With ωB97X-D3(BJ), we obtain for the gas-phase abstraction SiH(N(CH3)2)3 + Cl → SiH(N(CH2)(CH3))(N(CH3)2)2 + HCl a Cl-H distance (new bond in the second product) of 1.28 Å, a Cl-H Mayer bond order (new bond in the second product) of 0.99 and a Hirshfeld charge on the Cl in the second product of -0.13 e. Calculations on the transition state of the gas-phase oxidative addition CuCp + HCl → CuHCpCl (triplet path) with ωB97X-D3(BJ) yield a Cl-H distance (breaking bond) of 1.49 Å, a Cl-H Mayer bond order (breaking bond) of 0.54, a Cu-Cl distance (forming bond) of 2.88 Å, a Cu-Cl Mayer bond order (forming bond) of 0.28, a Cu-H distance (forming bond) of 1.75 Å and a Cu-H Mayer bond order (forming bond) of 0.42.